Computed values

HgSiN₂ (P3m1, trigonal), external pressure of 7.5 GPa; AM05 (remark: doubtful); D(E) averaged from about 0.2 eV below to about 0.2 eV above EF: 0.078 states/eV per atom
SnSi₅ (P3m1, trigonal); r²SCAN; V/N: 22.3 Å^3/atom
RbGeBrI₂ (Cm, monoclinic), uniaxial strain ∥ [001]: +3.6%, transverse dimensions constant; PBE+D3(BJ); theoretical bandgap: 0.87 eV
LiNbO3-type magnesium metatitanate (R3c, rhombohedral); PBE (remark: doubtful); me*: 1.92 mₑ
vanadium ditelluride, isolated sheet, in the MoTe₂ lattice; HSE06; maximum site-projected spin moment: 1.351 Bohr magnetons
MoSSe (P3̄m1, trigonal); r²SCAN+rVV10 (remark: doubtful: it includes the strain energy of another functional's geometry); formation enthalpy: -0.89 eV atom⁻¹
Hf2S3Se (P3m1); PBE+D3(BJ); formation enthalpy: -1.60 eV atom⁻¹
Zr₂As₃PS₁₂ (Pm, monoclinic); r²SCAN; formation enthalpy: -0.64 eV atom⁻¹